When CsBrF in I4/mmm (+0.75% biaxial strain in the (001) plane) is calculated with DFT (PBE), the electron effective mass is 1.52 m₀.